one Cr atom on suspended graphene containing a single C vacancy | RPBE on r²SCAN+rVV10 geometries (remark: the same calculation in r2SCAN+rVV10 missed its lab check) | binding energy at the global-minimum site with respect to the free atom, positive if bound: 5.63 eV | penetration transition-state energy vs. free atom: -2.40 eV | ΔE at the most stable site, relative to an adatom on the defect-free sheet: -5.68 eV | transition-state energy of through-layer migration, adatom on the pristine layer as reference: -2.45 eV
copper (Cu) [Fm-3m], pair of substitutional Al and Ti atoms on the Cu sublattice, supercell size: 108 sites | r²SCAN (remark: this method missed its lab check on indium's pairs in Cu and Ag) | maximum binding energy among the configurations examined (attraction positive): 0.046 eV
one Sb atom on free-standing pristine monolayer InSe | rev-vdW-DF2 on r²SCAN+rVV10 geometries (remark: the same calculation in r2SCAN+rVV10 missed its lab check) | binding energy at the global-minimum site with respect to the free atom, positive if bound: 0.31 eV | penetration transition-state energy vs. free atom: 0.63 eV
one Cu atom on free-standing monolayer h-BN with a 21.8° tilt boundary of pentagons and heptagons, with N-N bonds | HSE06+rVV10 on r²SCAN+rVV10 geometries (remark: the same calculation in r2SCAN+rVV10 missed its lab check) | binding energy at the global-minimum site with respect to the free atom, positive if bound: 0.14 eV | penetration transition-state energy vs. free atom: 2.22 eV | ΔE at the most stable site, relative to an adatom on the defect-free sheet: 0.11 eV | transition-state energy of through-layer migration, adatom on the pristine layer as reference: 2.48 eV
one Sr atom on free-standing graphene with a four-atom vacancy (one C plus its three nearest neighbours removed) whose 6 rim atoms each carry one H | HSE06+rVV10 on r²SCAN+rVV10 geometries (remark: the same calculation in r2SCAN+rVV10 missed its lab check) | binding energy at the global-minimum site with respect to the free atom, positive if bound: 2.31 eV | penetration transition-state energy vs. free atom: -1.42 eV | ΔE at the most stable site, relative to an adatom on the defect-free sheet: -1.30 eV | transition-state energy of through-layer migration, adatom on the pristine layer as reference: -0.41 eV
one Nb atom on a suspended graphene membrane with two adjacent carbon atoms missing | RPBE on r²SCAN+rVV10 geometries (remark: the same calculation in r2SCAN+rVV10 missed its lab check) | binding energy at the global-minimum site with respect to the free atom, positive if bound: 7.00 eV | penetration transition-state energy vs. free atom: -4.72 eV | ΔE at the most stable site, relative to an adatom on the defect-free sheet: -6.27 eV | transition-state energy of through-layer migration, adatom on the pristine layer as reference: -3.99 eV
isolated V atom on a suspended pristine GaSe monolayer | rev-vdW-DF2 on r²SCAN+rVV10 geometries (remark: the same calculation in r2SCAN+rVV10 missed its lab check) | binding energy at the global-minimum site with respect to the free atom, positive if bound: 2.81 eV
one F atom on free-standing monolayer h-BN with a four-atom hole (one N and its three neighbours) whose 6 rim atoms are replaced by O | HSE06-D3(BJ) on r²SCAN+rVV10 geometries (remark: barely checked against measurements) | adsorption energy E_ads at the most favourable site (referenced to the free atom, positive means bound): 1.38 eV | energy relative to ½ F2 (at its deepest site): -0.62 eV | energy relative to an adatom on the pristine sheet (at its deepest site): -0.29 eV